Computed values

Within HSE06 hybrid DFT, CaInI3 (space group Cmcm) is found to have a net moment of 0.00 μB/atom.
Within r2SCAN meta-GGA, cubic Li1 Pt1 Sr2(111) (space group Fm-3m, No. 225) is found to have a surface energy of 0.08 J/m2.
Within r2SCAN-D4, protonated Ge-containing GaPO<sub>4</sub> with the ATO topology is found to have a binding of NH3 of 123 kJ/mol, a binding of H2O of 83.4 kJ/mol and a binding of PH3 of 48.0 kJ/mol.
Within r2SCAN meta-GGA, YRh6P4 (space group P-6) is found to have a calculated band gap of 0.00 eV.